First-principles data

Ti₂Ru₃Ga (space group P4/mmm), neutral titanium-site vacancy, relative to the pure elements, supercell of 24 atoms
functional: HSE
remark: doubtful: it includes the strain energy of another functional's geometry
formation energy: 6.32 eV

Rh₃Cu₅ (space group R-3m), neutral copper-site vacancy (site 1 of 3), 32-atom supercell, Cu-rich conditions
functional: HSE
remark: doubtful: it includes the strain energy of another functional's geometry
formation energy: 1.76 eV

BaFeS2O8 (space group P-3), neutral Fe interstitial, 36-atom cell, from the pure elements
functional: r²SCAN
formation energy: 2.61 eV

aluminum hydride (space group Cmcm), neutral hydrogen-site vacancy (site 4 of 4), 72-atom supercell, Al-rich conditions
functional: r²SCAN
formation energy: 1.29 eV

Mg₂Ti₃AlS₈ (space group R-3m), neutral sulfur-site vacancy (next to 1 Al, 1 Mg and 2 Ti), relative to the pure elements, supercell of 28 atoms
functional: r²SCAN
formation energy: 3.82 eV

HfWMo2Si8 (space group Cmmm), neutral Si vacancy (next to 2 Hf, 1 Mo, 9 Si and 2 W), 24-atom cell, from the pure elements
functional: SevenNet-0 (machine-learned potential)
remark: doubtful: a label or description may not fit the structure that was computed
formation energy: 1.11 eV

Hf3Co2Ga4 (space group P3), neutral Ga-on-Hf antisite, 27-atom cell, from the pure elements
functional: HSE
remark: doubtful: it includes the strain energy of another functional's geometry
formation energy: 1.89 eV

HfRh₂Al₅ (space group I4/mmm), neutral rhodium-site vacancy, relative to the pure elements, supercell of 40 atoms
functional: MACE-MPA-0 (machine-learned potential)
formation energy: 2.05 eV

Nb₂Ru (space group P-3m1), neutral niobium-site vacancy (next to 3 Nb and 5 Ru), 54-atom supercell, Ru-rich conditions
functional: AM05
remark: doubtful: it includes the strain energy of another functional's geometry
formation energy: 3.12 eV

In₅GaTe₄Se₂ (space group P3m1), neutral tellurium-site vacancy (site 4 of 4), relative to the pure elements, supercell of 36 atoms
functional: r²SCAN
formation energy: 1.31 eV

HgZn₅Te₆ (space group P-4m2), neutral zinc-site vacancy (site 2 of 3), relative to the pure elements, supercell of 24 atoms
functional: r²SCAN
formation energy: 2.70 eV

Ni₇Ge₄ (space group P-6m2), neutral antisite nickel on the germanium sublattice (10-fold site), 33-atom supercell, Ni-rich conditions
functional: GGA-PBEsol
formation energy: -0.59 eV

AgSeO₃, neutral oxygen-site vacancy (3-fold site) in a sheet, relative to the pure elements, supercell of 20 atoms
functional: TM
remark: doubtful: it includes the strain energy of another functional's geometry
formation energy: -0.15 eV

CaFeNiSi₂ (space group I-4m2), neutral silicon-site vacancy, relative to the pure elements, supercell of 45 atoms
functional: r²SCAN+rVV10
formation energy: 2.62 eV

PtPdNi₄ (space group F-43m), neutral nickel-site vacancy, relative to the pure elements, supercell of 24 atoms
functional: HSE
remark: doubtful: it includes the strain energy of another functional's geometry
formation energy: -3.34 eV

PdPtGe (space group P31m), neutral palladium-site vacancy, relative to the pure elements, supercell of 27 atoms
functional: PET-OMAD-S (machine-learned potential)
formation energy: 0.94 eV